We ran RPBE//r2SCAN+rVV10 on the reaction O-H* + Ti(OMe)4 → O-Ti(OMe)3* + MeOH (first ligand exchange) on SiO2(101) (α-cristobalite, 4.9 single silanols/nm²) (1.63 nm² supercell) (remark: not checked against measurements) and found that its reactant adsorption energy (negative if bound) is 0.56 eV, its reaction energy from separated reactants to separated products is 0.14 eV, its ΔE_rxn (separated reactants → separated products, best site found) is -0.02 eV, its reaction energy ΔEr before product desorption, referenced to the separated reactants is 0.11 eV and its gaseous product desorption energy is 0.03 eV. When Ca on Zr's site next to interstitial H in monoclinic ZrO2 [P21/c] (in its lowest form at each charge) is calculated with HSE06 (remark: the pair may not be bound; not checked against measurements), the lowest of the three principal elastic dipole components, charge -3, Fermi level pinned to the VBM (positive = lattice dilation) is 5.3 eV, the intermediate principal value of the force dipole tensor (elastic dipole, positive for dilation of the crystal) in the -3 charge state, EF at the valence band top is 12.5 eV and the largest principal value of the elastic dipole tensor in charge state -3 with the Fermi level at the VBM (positive for lattice expansion) is 22.5 eV. When the reaction N-AlCl2* + NH2 → N-AlCl(NH2)* + Cl (ligand's substitution by a radical; following N-H* + AlCl3 → N-AlCl2* + HCl; the grafted Al is bonded to one N and two NH2 of the surface) on (10-10) surface of AlN with one NH2 group on each outermost aluminum atom and one hydrogen atom on each outermost nitrogen atom (0.93 nm² supercell) is calculated with r2SCAN+rVV10, the zero-point correction to the barrier height measured from the adsorbed reactants is 0.04 eV, the change in zero-point energy from the separated reactants to the transition state is 0.09 eV, the ΔE_ZPE for reactant adsorption before reaction is 0.06 eV and the zero-point energy correction to the reaction energy (separated reactants to separated products) is 0.16 eV. We ran r2SCAN on HSE06 geometries on Fe on Ga's site next to Li on Ga's site in wurtzite GaN [P63mc] (charge 0, spin 5/2, about C1 symmetry, nucleus: Li with 4 N at 1.93 to 2.30 Å, part of the defect, 3.17 Å from the atom with the most spin) (remark: the ground state is unsure; may be spin-contaminated; the sign means little, as η is near 1) and found that its CQ(⁷Li) is 0.28 MHz. We ran r2SCAN on N diffusion along the coincidence interface of Mo(110) with TiN(001) (12:10 supercell match, relative rotation 26.2°, with the strain (-1.9% and -4.1%) applied to TiN) (remark: this method missed its lab check; an idealized interface) and found that its substitutional N energy relative to the most stable N site there is 1.22 eV and its excess energy of N on an interstitial site over the most favorable N configuration there is 0.00 eV. When an O atom (bonded to 2 In and 1 Ga; 2.30 Å from the defect) at an O vacancy holding one H (charge -1; as H on metal; the missing O was bonded to 1 In and 3 Ga; nearest metals In at 1.5 Å, Ga at 1.7 Å, Ga at 2.1 Å, Ga at 2.7 Å and Ga at 3.0 Å) in amorphous indium gallium oxide with an atomic In:Ga ratio of 1:1 is calculated with HSE06 on r2SCAN geometries (remark: such values missed their lab check; a learned potential made the glass; metals trap two of the electrons, and in HSE06 such forms are almost never as stable as charge +1; includes a lasting rearrangement of the glass), the NQCC C_Q for ¹⁷O is 4.34 MHz. When P on C's site next to Ti on Si's site in 4H-SiC [P63mc] (4H polytype, charge 0, spin 1/2, on the quasi-cubic site of C and the quasi-cubic site of Si, about Cs symmetry) is calculated with r2SCAN on HSE06 geometries (remark: not fully relaxed), the net spin magnetization summed over all C sites is 0.15 electrons, the net spin magnetization summed over all P sites is 0.03 electrons, the net spin magnetization summed over all Si sites is 0.18 electrons and the net spin magnetization summed over all Ti sites is 0.64 electrons. We ran r2SCAN+rVV10 on a zero-bias junction of FE HfO2(001) (Pca2_1) with O-terminated IrO2(100) on both sides (8 cation planes thick, rutile IrO2 strained to fit the film, abrupt single-domain model, polarization counted from cubic fluorite, polarized from bottom to top, with one O moved from the film's outermost layer into the electrode at the top interface, one per 79 Å², neutral cell) (remark: this method missed its lab check; the electrode is strained by up to 5.1%; the film became distorted at an interface) and found that its energy change on moving that oxygen atom into the electrode is 6.09 eV. When the reaction Ta-N + HBr → Ta-Br + H-N of one molecule with one Ta-N bond in a-Ta3N5 (breaking one 1.9 Å bond, chosen for its low saddle-point energy, between an attacked Ta with 6 N ligands and a leaving N linking 2 Ta at an angle of 145°) is calculated with r2SCAN+rVV10 (remark: a learned potential made the glass; other bonds change too; the molecule splits at another bond first; the attacked bond doesn't fully break), the ΔZPE of reaction (vs. free molecule + bare glass) is 0.18 eV. When a single V adatom on Rh(100) is calculated with PBEsol (remark: the same calculation in r2SCAN+rVV10 missed its lab check on metal adatoms), the energy change on adsorbing an isolated atom on the surface (negative if bound) is -6.479 eV. We ran r2SCAN+rVV10 on rescaled rev-vdW-DF2 geometries on O in-diffusion at Al/Co-terminated CoAl(110) (θ_O = 10.3 nm⁻² (7 atoms/cell), least-bound atom, IS: lowest subsurface minimum at depth ≤ 2.15 Å, FS: lowest minimum at depth 2.15–4.3 Å, rest of the adlayer still adsorbed) (remark: not checked against measurements; the slab may have a lower magnetic state; metastable, as a structure with another adatom moved lies lower; not the effective barrier, as the route passes a lower minimum that would trap the atom) and found that its saddle-point energy relative to the initial site, ZPE not included is 1.74 eV. We ran PBE0-D3(BJ)//ωB97X-D3(BJ) on the gas-phase protolysis PtH2(MeCp)(CH3) + H2 → PtH3(MeCp) + CH4 (remark: the same calculation in ωB97M-V missed its lab check on activation energies; part of the path wasn't followed, so the barrier may be higher) and found that its enthalpy of activation at 298 K (singlet pathway, from separated reactants) is 168.6 kJ/mol.